Calculated properties

Q: What does r²SCAN give for Ba2LaUO6 (space group P21/c)?
A: The density is 7.05 g/cm³, the energy above competing phases is -72 meV/atom and the cohesive energy is 6.55 eV/atom.

Task: estimate the GGA-PBE result for Na2MgBeF6 (space group Fm-3m).
Answer: density 3.03 g/cm³, energy above competing phases 139 meV/atom and cohesive energy 4.46 eV/atom